RbKAuP (Amm2), neutral K interstitial, 32-atom cell, from the pure elements | AM05 (remark: doubtful: it includes the strain energy of another functional's geometry) | E_form 2.10 eV
IrMo5V6 (No. 71), neutral vanadium vacancy defect (8-fold site), 24-atom cell, from the pure elements | hybrid DFT (HSE06) (remark: doubtful: it includes the strain energy of another functional's geometry) | E_form 4.34 eV
Mo3SSe7Ta (No. 156), neutral Mo vacancy defect (site 2 of 3), 36-atom cell, from the pure elements | PET-OMAD-S (machine-learned potential) (remark: doubtful: it includes the strain energy of another functional's geometry) | E_form 5.02 eV
Pb6S4SeTe (No. 8), neutral S vacancy defect (site 2 of 4), 36-atom cell, from the pure elements | DFT-LDA (remark: doubtful: it includes the strain energy of another functional's geometry) | E_form 2.30 eV